Simulation summary

r²SCAN+rVV10 run on Ra(NO3)2 in Pa-3 finished: density = 4.11 g/cm³, energy above competing phases = -371 meV/atom, cohesive energy = 4.36 eV/atom
r²SCAN+rVV10 run on Ba5P3 in R-3m finished: density = 3.59 g/cm³, energy above competing phases = 158 meV/atom, cohesive energy = 3.75 eV/atom, states at Fermi level = 0.52 per eV per atom
DFT (r2SCAN) run on Ti8C2N in C2/m finished: density = 4.58 g/cm³, energy above competing phases = 93 meV/atom, cohesive energy = 5.93 eV/atom, states at Fermi level = 0.65 per eV per atom
r²SCAN+rVV10 run on CsY3Bi2Se2 in R-3m finished: density = 6.35 g/cm³, energy above competing phases = 20 meV/atom, cohesive energy = 4.61 eV/atom, states at Fermi level = 0.06 per eV per atom
rev-vdW-DF2 run on SrH2S4 in P-1 finished: density = 2.57 g/cm³, energy above competing phases = 84 meV/atom
DFT (r2SCAN) run on TlSr2La4Hf10Se6S20 in C2/m finished: density = 5.82 g/cm³, energy above competing phases = 1 meV/atom, cohesive energy = 5.66 eV/atom, states at Fermi level = 0.27 per eV per atom
DFT (r2SCAN) run on LiIrTeO6 in P-31c finished: density = 6.66 g/cm³, energy above competing phases = 55 meV/atom, cohesive energy = 4.24 eV/atom, states at Fermi level = 0.19 per eV per atom
r²SCAN+rVV10 run on Ga2Te3 in C2221 finished: density = 5.61 g/cm³, energy above competing phases = 13 meV/atom, cohesive energy = 3.08 eV/atom [expt.: Ga2Te3 (F-43m): cohesive energy 3.04 eV per atom (heats of formation); Ga2Te3 (sphalerite, F-43m): density 5.75 g/cm³]
DFT (r2SCAN) run on ZnNb35O36 in Pmmm finished: density = 7.19 g/cm³, energy above competing phases = 28 meV/atom, cohesive energy = 6.75 eV/atom, states at Fermi level = 0.36 per eV per atom
DFT (r2SCAN) run on Fe4Al3 in I4/mmm finished: density = 5.67 g/cm³, energy above competing phases = 38 meV/atom, cohesive energy = 4.40 eV/atom, states at Fermi level = 0.33 per eV per atom
DFT (r2SCAN) run on HfNi12Zn3 in Im-3m finished: density = 9.81 g/cm³, energy above competing phases = 24 meV/atom, cohesive energy = 4.36 eV/atom, states at Fermi level = 0.54 per eV per atom
DFT (r2SCAN) run on HfNi4Si2 in P42/mnm finished: density = 9.03 g/cm³, energy above competing phases = 73 meV/atom, cohesive energy = 5.54 eV/atom, states at Fermi level = 0.63 per eV per atom
r²SCAN+U run on CrTiO3 in P-1 finished: density = 4.78 g/cm³, energy above competing phases = 25 meV/atom
DFT (r2SCAN) run on NbSi in Cmcm finished: density = 6.55 g/cm³, energy above competing phases = 41 meV/atom, cohesive energy = 6.16 eV/atom, states at Fermi level = 0.51 per eV per atom
DFT (r2SCAN) run on ScAg3Hg2 in P21/m finished: density = 11.14 g/cm³, energy above competing phases = 21 meV/atom, cohesive energy = 2.43 eV/atom, states at Fermi level = 0.37 per eV per atom
DFT-PBEsol run on MgRhIn in F-43m finished: density = 6.69 g/cm³, energy above competing phases = 150 meV/atom, states at Fermi level = 0.41 per eV per atom
DFT (r2SCAN) run on Li2Al2W3TeO16 in P1 finished: density = 6.71 g/cm³, energy above competing phases = 22 meV/atom, cohesive energy = 5.76 eV/atom
DFT (r2SCAN) run on Ag3Ge5As6 in I-4 finished: density = 6.12 g/cm³, cohesive energy = 3.26 eV/atom
LAK run on Ba16Sr16Mg15SiP32 in Cm finished: density = 3.53 g/cm³, energy above competing phases = 75 meV/atom
DFT (r2SCAN) run on Pt3Au2 in R-3m finished: density = 20.20 g/cm³, energy above competing phases = 34 meV/atom, cohesive energy = 4.74 eV/atom, states at Fermi level = 1.03 per eV per atom
r²SCAN+rVV10 run on Mg4Sc5In3S16 in R-3m finished: density = 3.22 g/cm³, energy above competing phases = 7 meV/atom, cohesive energy = 4.73 eV/atom
r²SCAN+rVV10 run on CdBeSe2 in I-42d finished: density = 5.30 g/cm³, cohesive energy = 3.47 eV/atom
r²SCAN+rVV10 run on C4HB3N3 in R-3m finished: density = 2.48 g/cm³, energy above competing phases = 28 meV/atom, cohesive energy = 6.81 eV/atom
r²SCANh run on Mg11BeSi12As24 in P1 finished: density = 3.65 g/cm³, energy above competing phases = 12 meV/atom
DFT (r2SCAN) run on AgVOF4 in P21/c finished: density = 4.56 g/cm³, energy above competing phases = -75 meV/atom, cohesive energy = 4.45 eV/atom
DFT (r2SCAN) run on WNi2P4 in P-6m2 finished: density = 7.24 g/cm³, energy above competing phases = 118 meV/atom, cohesive energy = 4.76 eV/atom, states at Fermi level = 0.48 per eV per atom
r²SCAN+U run on Ba8Cu4(AsO4)7(PO4) in Pm finished: density = 4.52 g/cm³, energy above competing phases = 3 meV/atom
DFT (r2SCAN) run on NaLi6V8B18F2 in P3m1 finished: density = 3.49 g/cm³, states at Fermi level = 0.325 per eV per atom
DFT (r2SCAN) run on MgAlB6 in Cmce finished: density = 2.49 g/cm³, energy above competing phases = 188 meV/atom, cohesive energy = 5.28 eV/atom
r²SCAN+rVV10 run on Cu2ZnS3 in P63/mmc finished: density = 4.60 g/cm³, energy above competing phases = 194 meV/atom, cohesive energy = 3.52 eV/atom, states at Fermi level = 0.16 per eV per atom
DFT (r2SCAN) run on Ag2BeSiTe4 in I-4 finished: density = 5.64 g/cm³, energy above competing phases = -1 meV/atom, cohesive energy = 3.11 eV/atom
DFT (r2SCAN) run on YMnBi2 in P4/nmm finished: density = 8.84 g/cm³, energy above competing phases = 86 meV/atom, cohesive energy = 3.48 eV/atom, states at Fermi level = 0.22 per eV per atom